Calculated properties

## Rb3CoO2 (Pnma)
DFT (r2SCAN) results
magnetic moment: 0.00 Bohr magnetons per atom

## Cr2RhPt9 (P4/mmm)
DFT (r2SCAN) results
chromium 3d density of states at the Fermi energy per eV per chromium atom: 1.35
rhodium 4d density of states at the Fermi energy per eV per rhodium atom: 1.41
platinum 5d density of states at the Fermi energy per eV per platinum atom: 1.16

## Sr2InBi4 (I4/mmm)
r2SCAN+rVV10 results
incompressibility: 41 GPa

## YbNiSi2 (Cmcm)
DFT (r2SCAN) results
⟨ε2^inter⟩ (800–2500 nm): 35